First-principles data

Calculations on the point defect Ni_i in HgCd2Te3 (Cc, monoclinic) with the study of a defect (r2SCAN+rVV10, against HSE06's band edges) yield a defect's formation energy in mid-gap, under the growth that favours it of 1.59 eV and an interstitial's formation energy in mid-gap, from its element of 1.48 eV.

With the study of a defect (r2SCAN+rVV10, against HSE06's band edges), we obtain for the point defect Zr_As in GeAs4Se7 (P-3m1, trigonal) a defect's formation energy in mid-gap, under the growth that favours it of 0.49 eV.

With the study of a defect (r2SCAN, against HSE06's band edges), we obtain for the point defect Cl_i in dolomite-type SrSn(BO3)2 a defect's formation energy in mid-gap, under the growth that favours it of 3.63 eV and a mid-gap cost of interstitial Cl from its element of 2.30 eV.

Calculations on Co on Ge's site in Bi2Ge3O9 (P63/m) with the study of a defect (r2SCAN, against HSE06's band edges) yield a defect's formation energy in mid-gap, under the growth that favours it of 1.00 eV.